Simulation summary

Q: What does r²SCAN give for Y2ScGe2 in P4/mbm?
A: The volume is 23 Å³/atom.

Task: estimate the r2SCAN+rVV10 result for Li6CdI8 in Fm-3m.
Answer: volume 29 Å³/atom